DFT results

Mg2Pd3As2 (space group #12), (010) face, 9.2 Å thick film | DFT (LDA) | density of states within about 0.2 eV of the Fermi level 0.452 states/eV per atom
CaIrNiP2 (space group I-4m2), (100) surface, 3.9 Å film | DFT (LDA) | density of states within about 0.2 eV of the Fermi level 0.667 states/eV per atom
V2AlN (space group P63/mmc), (11-20) surface, 5.7 Å film | HSEsol | density of states within about 0.2 eV of the Fermi level 0.489 states/eV per atom
Pd3Cu (space group P63/mmc), (0001) surface, 8.9 Å film | r²SCAN+SOC | density of states within about 0.2 eV of the Fermi level 1.159 states/eV per atom
FeGe2, (100)-oriented film, thickness: approx. 9 Å | DFT-r2SCAN | density of states within about 0.2 eV of the Fermi level 0.540 states/eV per atom | spin polarisation near the Fermi level -19.20 % | largest spin moment on one atom 2.236 μB
TiNbCAs (space group #164), (11-20) face, 8.1 Å thick film | DFT-r2SCAN | density of states within about 0.2 eV of the Fermi level 0.340 states/eV per atom
Ru4FeGa5 (space group P4/mmm), (101) surface, 11.7 Å film | DFT-r2SCAN | density of states within about 0.2 eV of the Fermi level 0.652 states/eV per atom | spin polarisation near the Fermi level -28.72 % | largest spin moment on one atom 2.575 μB
Ba2CuO3 (space group Immm), (100) surface, 3.8 Å film | MS-PBEl (remark: doubtful) | density of states within about 0.2 eV of the Fermi level 0.302 states/eV per atom